Computed values

When AuAgO2 in Pmmm is calculated with PET-OMAD-S (machine-learned potential) (remark: without LO-TO splitting), the highest zone-center phonon frequency is 550 cm-1.

When Zn4Cd2S3Se3 in P3m1 is calculated with r2SCAN+SOC, the volume is 23.0 Å³/atom.

When PbSrSO6 in P312 is calculated with PBEsol, the mean electron effective mass is 0.42 m_e.

When LaCoZnGa2 in I-4m2 is calculated with PBEsol+DMFT, the computed band gap is 0.00 eV.